{"formula": "Hf3SSe3Te2", "sg": "Cm", "case": "-1.6% isotropic strain within the (100) plane", "xc": "rev-vdW-DF2", "calculated band gap E_g [eV]": 0.0}
{"formula": "CSi", "sg": "P-4m2", "xc": "M06-SX", "calculated band gap E_g [eV]": 0.0, "observed": "CSi (3C): band gap = 2.3 eV (indirect; same value listed for 0 K and room temperature)"}